## IrTi₃C₂ [P6₃/mmc]
r2SCAN results
formation enthalpy: -0.9 eV atom⁻¹

## Fe₃CuLu₄O₁₂ [P1̄]
r²SCAN+U results
formation enthalpy: -2.7 eV atom⁻¹

## CoLiSb [F4̄3m]
r2SCAN results
formation enthalpy: -0.1 eV atom⁻¹

## Fe2RuCl6 [C2/m]
r²SCAN+rVV10 results
formation enthalpy: -1.0 eV atom⁻¹